{"formula": "RuPdZn2", "sg": "P4/mmm", "xc": "MS-B86bl", "formation energy [eV/atom]": -0.19}
{"formula": "MgTiPdIn", "sg": "F-43m", "xc": "OFR2", "volume [Å³/atom]": 17.3}
{"formula": "tau-manganese aluminum", "case": "under biaxial strain of -2.4% in the (110) plane", "xc": "rev-vdW-DF2", "magnetic moment [μB/atom]": 1.09}
{"formula": "ScO2", "sg": "P-1", "case": "+2% uniaxial strain along [001]", "xc": "r²SCAN+D3(BJ)", "density of states within about 0.2 eV of the Fermi level [states/eV per atom]": 0.306, "energy relative to the unstrained cell [meV/atom]": 1.875, "uniaxial stress, positive in tension [GPa]": 2.804}
{"formula": "Ta3Mo", "sg": "#71", "xc": "PBEsol+SOC", "computed band gap [eV]": 0.00}
{"formula": "CsZnBiF6", "sg": "#149", "case": "under biaxial strain of -1.5% in the (10-10) plane", "xc": "GW (G0W0@HSE06)", "computed smallest direct gap [eV]": 8.170}
{"formula": "MgBe3Se3Te", "sg": "#25", "xc": "PBEsol", "static dielectric constant": 8.4}
{"formula": "Be4IrAl", "sg": "F-43m", "xc": "MS2", "remark": "doubtful: it includes the strain energy of another functional's geometry", "formation energy [eV/atom]": -0.57}
{"formula": "InGa2Al3As4Sb2", "sg": "#8", "xc": "PBEsol", "formation energy [eV/atom]": -0.23}
{"formula": "SrCoIn2", "sg": "#63", "xc": "rev-vdW-DF2", "remark": "doubtful: it includes the strain energy of another functional's geometry", "formation energy [eV/atom]": -0.18}
{"formula": "Fe2InB2", "sg": "#65", "case": "fixed Fe2AlB2 cell", "xc": "HSE06", "density of states within about 0.2 eV of the Fermi level [states/eV per atom]": 0.150, "spin polarisation near the Fermi level [%]": -21.24, "largest spin moment on one atom [μB]": 1.777}
{"formula": "CdSnAsSb", "sg": "#160", "case": "+4.5% [0001] uniaxial strain", "xc": "PBEsol+D3(BJ)", "volume [Å³/atom]": 30.7}
{"formula": "TlSiS3", "sg": "#162", "case": "under biaxial strain of +1% in the (0001) plane", "xc": "PET-OMAD-S+D3(BJ) (machine-learned potential)", "lowest optical phonon at the zone centre (negative if imaginary) [cm⁻¹]": 26.00}
{"formula": "NaCu2VSe4", "sg": "#111", "xc": "r2SCAN", "formation energy [eV/atom]": -0.73}
{"formula": "silver zinc phosphate", "sg": "#82", "xc": "MACE-MPA-0 (machine-learned potential)", "shear modulus (Hill average) [GPa]": 19.71, "Young's modulus (Hill average) [GPa]": 52.69, "elastic constant C11 [GPa]": 88.59, "elastic constant C12 [GPa]": 51.33, "elastic constant C13 [GPa]": 39.33, "elastic constant C33 [GPa]": 61.34}
{"formula": "ordered Ba1.5Sr1.5BPO3", "sg": "#187", "xc": "MACE-MPA-0 (machine-learned potential)", "transverse speed of sound in a polycrystal [km/s]": 2.788, "elastic Debye temperature [K]": 335.0}
{"formula": "Ba2GaSbO6", "sg": "Fm-3m", "xc": "r2SCAN", "remark": "without LO-TO splitting", "highest zone-center phonon [cm-1]": 720}
{"formula": "ordered Zn0.25Cd0.75Te0.75S0.25", "sg": "#8", "xc": "AM05", "formation energy [eV/atom]": -0.44}
{"formula": "Ti2IrNi3", "sg": "#166", "xc": "HSE06", "remark": "doubtful: it includes the strain energy of another functional's geometry", "formation energy [eV/atom]": -0.38}
{"formula": "cesium hexafluorohafnate", "sg": "#225", "xc": "LDA", "Poisson's ratio (Hill average)": 0.391, "longitudinal speed of sound in a polycrystal [km/s]": 2.346, "transverse speed of sound in a polycrystal [km/s]": 0.993, "elastic Debye temperature [K]": 126.0}
{"formula": "CaPt3P", "sg": "#99", "xc": "r2SCAN", "volume [Å³/atom]": 17.5}
{"formula": "Hf2GaC", "sg": "#194", "xc": "PBEsol", "remark": "without LO-TO splitting", "highest zone-center phonon [cm-1]": 612}
{"formula": "BaAgZn2Ga", "sg": "#44", "case": "at 4 GPa", "xc": "HSEsol+SOC", "computed band gap [eV]": 0.00}
{"formula": "Cu2ZnSiSe2Te2", "sg": "Fmm2", "case": "+2% uniaxial strain along [001]", "xc": "LDA", "energy relative to the unstrained cell [meV/atom]": 1.508, "uniaxial stress, positive in tension [GPa]": 1.074}